Simulation summary

We ran HISS on Bi3SbTe6 (Cm) (remark: doubtful: it includes the strain energy of another functional's geometry) and found that its excess enthalpy over a mechanical mixture of P-3m1 Sb2Te3 and P-3m1 Bi2Te3 is 0.552 meV/atom.